{"formula": "antipolar Pbca phase of ZrO2 with La and Ta substituted on 3.12% and 3.12% of the cation sites, respectively", "case": "stress-free, one quasi-random Zr30LaTaO64 cell", "xc": "r2SCAN+rVV10", "remark": "not checked against measurements", "shortest pseudocubic lattice parameter [angstrom]": 5.049, "b_pc (a_pc ≤ b_pc ≤ c_pc) [angstrom]": 5.098, "longest pseudocubic lattice parameter [angstrom]": 5.269}
{"formula": "transfer of CH3 from adsorbed Si(CH3)3(OC(CH3)(CHC(CH3)(O))) to the Ru(0001) surface to leave adsorbed Si(CH3)2(OC(CH3)(CHC(CH3)(O)))", "xc": "harmonic transition-state theory on optB88-vdW//rev-vdW-DF2", "remark": "the same calculation in rev-vdW-DF2 missed its lab check on barriers", "log10 k_f(200 °C) in s⁻¹": 1.6, "log10 k_f(300 °C) in s⁻¹": 3.4, "log10 k_f(400 °C) in s⁻¹": 4.7, "log10 of the backward rate constant in site⁻¹ s⁻¹ at 300 °C and unit coverages": 0.2, "log10 of the reactive uptake coefficient per gas-surface collision at T = 300 °C": 0.0}
{"formula": "gaseous ReO3(OH)", "case": "name: hydroxotrioxorhenium", "xc": "PBE0-D3(BJ)//ωB97X-D3(BJ)", "remark": "not checked against measurements", "first vertical ionization energy [eV]": 11.89, "IE_ad [eV]": 11.50, "EA_vert [eV]": 0.90, "adiabatic electron affinity (EA_a) [eV]": 1.58, "vertical detachment energy of the anion [eV]": 2.52}
{"formula": "In2O3 (amorphous)", "case": "O atom (of a hydroxyl; neighbours In at 2.18 Å (which has 6 O), In at 2.18 Å (5 O), In at 2.57 Å (6 O); H at 0.970 Å; 0.97 Å from the defect) at interstitial H (charge +1; as a hydroxyl; nearest metals In at 2.6 Å, In at 2.6 Å, In at 2.8 Å, In at 2.8 Å and In at 3.5 Å), 1 eV broadening, energy scale calibrated to ZnO's measured peak", "xc": "r2SCAN with a full core hole", "remark": "such values missed their lab check; a learned potential made the glass", "onset energy of the oxygen K-edge NEXAFS spectrum at the 0.25 Mb level [eV]": 533.47, "centroid energy of the O K-edge absorption spectrum between 528 and 548 eV [eV]": 538.81, "O K-edge XANES peak energy (peak 1 of 2) [eV]": 536.2, "hν at the 2nd of 2 O K-edge absorption maxima [eV]": 540.3}
{"formula": "Σ13 (431)[-111] symmetric tilt grain boundary in CsCl-type RhAl", "xc": "r²SCAN", "minimum Al–Al separation [angstrom]": 2.68, "shortest Al-Rh contact [angstrom]": 2.38, "minimum Rh–Rh separation [angstrom]": 2.77}
{"formula": "gaseous Ti(SMe)4", "case": "name: tetrakis(methanethiolato)titanium", "xc": "r2SCAN-D4//ωB97X-D3(BJ)", "remark": "not checked against measurements", "first vertical ionization energy [eV]": 8.17, "adiabatic ionization potential with rearrangement of the cation [eV]": 7.79, "EA_vert [eV]": 1.16, "adiabatic electron affinity (EA_a) [eV]": 1.75, "vertical detachment energy of the anion [eV]": 2.03}
{"formula": "bare Cu(111)", "case": "ordered monolayer of the phosphonic acid C6H7O3P (R-PO(OH)2 → RPO3H* + ½ H2, R = phenyl), 5.21 molecules per nm², 2 per cell", "xc": "rev-vdW-DF2", "remark": "not checked against measurements", "grafting energy per molecule from the vapour onto the ungrafted surface (favourable when negative) [eV]": -1.19, "monolayer formation energy per unit area from the uncoated surface and the gas (negative if favourable) [eV/nm²]": -6.2, "WF of the uncoated surface [eV]": 5.07}
{"formula": "SiOC(CH3)(CHC(CH3)(O))* → acac* + Si* on the Mo(110) surface", "case": "acac: acetylacetonate", "xc": "harmonic transition-state theory on rev-vdW-DF2", "remark": "this method missed its lab check on barriers; the saddle has no imaginary mode on a rigid slab", "log10 k_f(200 °C) in s⁻¹": 13.0, "log10 k_f(300 °C) in s⁻¹": 13.0, "log10 k_f(400 °C) in s⁻¹": 13.0, "log10 of the backward rate constant in site⁻¹ s⁻¹ at 300 °C and unit coverages": 4.7}
{"formula": "the reaction SiH2SiH2* → 2 SiH2* on Ni-terminated δ-Ni2Si(100) (axes b < a < c)", "xc": "optB88-vdW//rev-vdW-DF2", "remark": "the same calculation in rev-vdW-DF2 missed its lab check", "activation energy (E_a) relative to the adsorbed reactant state [eV]": 0.58}
{"formula": "In-site-doped InP (F-43m) with 6.1×10²⁰ Cd atoms per cm³ (3.12% of that sublattice)", "case": "periodic array of neutral dopants, at the undoped r2SCAN+rVV10 lattice, no spin-orbit coupling", "xc": "LAK on r2SCAN geometries", "remark": "not checked against measurements", "Fermi level position below the valence band maximum [eV]": 0.156, "height of the conduction-band minimum (CBM) above the Fermi energy [eV]": 1.728}
{"formula": "the gas-phase reaction AsH2I → AsH + HI", "xc": "CCSD(T)//PBE0-D3(BJ)", "remark": "not checked against measurements", "reaction enthalpy ΔH_r at T = 298 K [kJ/mol]": 190.6}
{"formula": "InGaZnO4 (amorphous, quench rate = 270 K/ps)", "case": "Ga atom (bonded to 4 O; 3.48 Å from the defect) at interstitial H (charge -1; as a hydroxyl; nearest metals Ga at 2.2 Å, In at 2.6 Å, In at 2.6 Å, Zn at 2.9 Å and In at 3.4 Å)", "xc": "HSE06 on r2SCAN geometries", "remark": "such values missed their lab check; a learned potential made the glass; it may ionize in a larger cell; metals trap two of the electrons, and in HSE06 such forms are almost never as stable as charge +1", "⁷¹Ga quadrupolar coupling constant C_Q [MHz]": -9.7}
{"formula": "D022 Al3Hf", "case": "r2SCAN structure", "xc": "r2SCAN+SOC + Boltzmann transport with a constant mean free path", "remark": "the same calculation in r2SCAN missed its lab check; a component's sign depends on the scattering that is assumed", "low-field ordinary Hall constant at 295 K for a field applied along the a direction (positive if hole-like) [×10⁻¹⁰ m³/C]": 2.25, "low-field ordinary Hall coefficient R_H at 295 K for B ∥ c [×10⁻¹⁰ m³/C]": 2.66, "ordinary Hall coefficient R_0 in the weak-field limit at 295 K, averaged over directions (negative for electron-like carriers) [×10⁻¹⁰ m³/C]": 2.39}
{"formula": "Rh(111) (clean surface)", "case": "surface Rh atom (bonded to 9 Rh, and to Ru of the adsorbate; level with the adsorbate-free surface's top heavy atom) beside intact adsorbed RuO4, coverage 1.01 per nm²", "xc": "r2SCAN on r2SCAN+rVV10 geometries", "remark": "partly dissociated, with a bond stretched by over 18%; at best metastable, as a reacted form is lower", "initial-state Bader charge of Rh (no core hole) [e]": -0.04, "QTAIM charge of Rh in the presence of the core hole, including the hole's charge [e]": -0.16}
{"formula": "amorphous phase of In-Ga-Zn-O with 1:1:4 cation stoichiometry", "case": "O atom (neighbours Zn at 2.00 Å (which has 4 O), Zn at 2.00 Å (4 O), Zn at 2.06 Å (4 O), In at 2.25 Å (5 O); 2.62 Å from the defect) at interstitial H (charge 0; as H on metal; nearest metals Zn at 1.8 Å, Zn at 1.9 Å, Zn at 2.9 Å, Zn at 2.9 Å and Ga at 3.2 Å)", "xc": "HSE06 on r2SCAN geometries", "remark": "a learned potential made the glass; this form is never the stable one in HSE06", "isotropic hyperfine interaction constant of the ¹⁷O nucleus [MHz]": -22.2, "principal ¹⁷O HFCC (smallest in magnitude) [MHz]": -13.6, "oxygen-17 principal hyperfine parameter A of intermediate magnitude [MHz]": -13.9, "oxygen-17 principal hyperfine parameter A of largest magnitude [MHz]": -39.2}
{"formula": "adsorbed Ir cluster of size n = 4 on Ir(111)", "case": "lowest heaped or upright form", "xc": "r2SCAN+rVV10", "closest Ir···Ir contact within the cluster [angstrom]": 2.45, "closest contact with a surface Ir atom [angstrom]": 2.55, "Bader charge transfer from the cluster to the support (positive when the cluster loses electrons) [e]": 0.01, "total Hirshfeld spin moment of the cluster [μB]": 0.0, "cluster/support interaction energy with the isolated cluster kept at its adsorbed geometry (positive for attraction) [eV]": 12.43}
{"formula": "amorphous phase of In-Ga-Zn-O with 4:1:1 cation stoichiometry", "case": "O atom (bonded to 2 In and 1 Ga; 3.58 Å from the defect) at interstitial H (charge -1; as a hydroxyl; nearest metals Zn at 2.2 Å, In at 2.4 Å, In at 2.6 Å, Ga at 2.7 Å and Zn at 3.2 Å)", "xc": "HSE06 on r2SCAN geometries", "remark": "such values missed their lab check; a learned potential made the glass; the structure isn't a minimum in HSE06; metals trap two of the electrons, and in HSE06 such forms are almost never as stable as charge +1; includes a lasting rearrangement of the glass", "NQCC C_Q for ¹⁷O [MHz]": 4.67}
{"formula": "gas-phase conversion of RhF6 to Rh(NH2NH)F5 via protonolysis by N2H4 with release of HF", "xc": "r2SCAN-D4//ωB97X-D3(BJ)", "remark": "the same calculation in ωB97M-V missed its lab check on activation energies", "enthalpy of activation at 298 K relative to the separated reactants on the quartet path [kJ/mol]": -120.7}
{"formula": "Zr-substituted GaN in the zinc blende structure, 12.5% of cation sites, charge-balanced by empty cation sites (4.17% of cation sites)", "case": "stress-free, one quasi-random Ga40Zr6N48 cell", "xc": "PBEsol", "remark": "not checked against measurements", "relative energy (wurtzite phase = 0) [meV per formula unit]": 41.9}
{"formula": "LaF3(0001) slab", "case": "reaction La* + F* + Ga(NMe2)3(g) → La(NMe2)* + GaF(NMe2)2(g) at a top La atom (originally bonded to 9 F), 1.33 nm² cell", "xc": "HSE06-D3(BJ)//r2SCAN+rVV10", "remark": "not checked against measurements", "reaction energy for uptake of the ligand [eV]": 0.99}
{"formula": "W(NtBu)2(NMe2)2 adsorbed on Si(100)-(2×1), with one OH and one H on each dimer, and every OH on the same side of the row", "case": "coverage 0.42 per nm², intact", "xc": "r2SCAN+rVV10", "deformation energy of the substrate [eV]": 0.28, "adsorbate distortion energy [eV]": 0.15, "interaction energy of the strained adsorbate and surface in the distortion/interaction analysis [eV]": -1.37, "change in nonlocal dispersion energy on adsorption [eV]": -0.60}
{"formula": "ZrO2(-111) (monoclinic, clean surface)", "case": "etch step CH2F2(g) → CH2F (on 1 O) + F (on 1 Zr) (CH2F2 breaking its C-F bond), 1.33 nm² cell", "xc": "r2SCAN+rVV10", "remark": "charges from the smooth valence density", "total Bader charge of the gas-derived atoms at the transition state [e]": -0.11, "net Bader charge on the atoms originating from the gas, with the products adsorbed [e]": -0.17}
{"formula": "reaction SiH4* + Cl* → SiH3* + HCl* on Co/Si-terminated CoSi(100) precovered with 8.5 Cl per nm²", "case": "1.17 nm² cell", "xc": "harmonic transition-state theory on r2SCAN+rVV10//rev-vdW-DF2", "remark": "the same calculation in rev-vdW-DF2 missed its lab check on clean surfaces' barriers; the surface itself rearranges; the layer rearranges into a higher form than its reference, and a lower one may exist; the barrier may be too high, as the path starts above the reactants' lowest state; the slab's lower magnetic state isn't used", "log10 of the forward rate constant in site⁻¹ s⁻¹ at 200 °C and unit coverages": -9.2, "log10 of the forward rate constant in site⁻¹ s⁻¹ at 300 °C and unit coverages": -5.8, "log10 of the forward rate constant in site⁻¹ s⁻¹ at 400 °C and unit coverages": -3.5}
{"formula": "ruthenium aluminide(320) surface", "sg": "Pm-3m", "case": "unreconstructed, vicinal to (110), second lowest-energy edge termination in PBEsol at midway chemical potentials, whose least coordinated atom is Ru with 8 neighbours, with 0.5 fewer Al atoms per period than the crystal and its terraces would have", "xc": "LDA on rescaled PBEsol geometries", "remark": "not checked against measurements", "work function [eV]": 4.85}